Calculated properties

We ran rev-vdW-DF2//r2SCAN+rVV10 on the removal of one surface atom as SiF4(g) on initially bare CoSi2(111), ending in a Si-Co-Si trilayer, after adsorbing 8.2 F per nm² (A = 1.10 nm² per surface cell) (remark: not checked against measurements; an upper bound) and found that its removal energy at the easiest site found, with any ligands taken from the surface is 2.30 eV.

When the removal of one surface atom as SiBr4(g) on Br adsorbed on clean Si(100)-p(2×2) with tilted dimers, 6.8 atoms/nm² (A = 1.18 nm² per surface cell) is calculated with r2SCAN+rVV10 (remark: not checked against measurements; an upper bound), the removal energy at the easiest site found, with any ligands taken from the surface is 6.25 eV.

When the removal of one surface atom as Ir(g) on Ir(111) surface carrying 3.9 adsorbed chlorine atoms per nm², with no termination before adsorption (A = 0.76 nm² per surface cell) is calculated with r2SCAN+rVV10 (remark: not checked against measurements; an upper bound), the removal energy at the easiest site found, with any ligands taken from the surface is 8.32 eV.

We ran rev-vdW-DF2//r2SCAN+rVV10 on the removal of one surface atom as AlO(g) on Al(111) surface carrying 14.5 adsorbed oxygen atoms per nm², with no termination before adsorption (A = 0.83 nm² per surface cell) (remark: not checked against measurements; an upper bound) and found that its removal energy at the easiest site found, with any ligands taken from the surface is 7.59 eV.

When the removal of one surface atom as AlCl3(g) on Al2O3 (amorphous, initially bare) after HCl adsorption to a surface coverage of 5.4 per square nanometer (A = 1.11 nm² per surface cell) is calculated with RPBE//r2SCAN+rVV10 (remark: not checked against measurements; a rebuilt layer, which a real surface needn't reach; an upper bound; one patch of a glass that a learned potential made), the removal energy at the easiest site found, with any ligands taken from the surface is 1.43 eV.

We ran rev-vdW-DF2//r2SCAN+rVV10 on the removal of one surface atom as SO2(g) on O-doped monolayer MoS2, O substituting for S at 8.6 nm⁻² (A = 1.40 nm² per surface cell) (remark: not checked against measurements; an upper bound) and found that its removal energy at the easiest site found, with any ligands taken from the surface is 8.60 eV.

When the removal of one surface atom as GeCl(g) on Si0.5Ge0.5(100)-(2×1) with one H per dimer atom, after Cl substitution of 6.5 H per nm² (A = 1.23 nm² per surface cell) is calculated with r2SCAN+rVV10 (remark: not checked against measurements; an upper bound; one random arrangement of the alloy), the removal energy at the easiest site found, with any ligands taken from the surface is 5.09 eV.

We ran RPBE//r2SCAN+rVV10 on the removal of one surface atom as SiF3(g) on 4H-SiC(0001), with one H on each top Si atom, after adsorbing 6.1 HF per nm² (A = 0.98 nm² per surface cell) (remark: not checked against measurements; a rebuilt layer, which a real surface needn't reach; an upper bound; on the hexagonally stacked one of this polytype's two terraces) and found that its removal energy at the easiest site found, with any ligands taken from the surface is 2.59 eV.